First-principles data

RPBE ΔSCF on r2SCAN+rVV10 geometries run on bare Co(0001), surface Co atom (bonded to 9 Co, and to Br and Hf of the adsorbate; 0.1 Å above the adsorbate-free surface's top heavy atom; one of 2 alike) beside intact adsorbed HfBr4, coverage 1.19 per nm² (remark: its lab check passed, but had no case like this; its calibration, in a metal, may not carry over; about the mean of a spin-split line) finished: core-level Co 2p3/2 binding energy (from the Fermi level, calibrated to one measured line) = 778.12 eV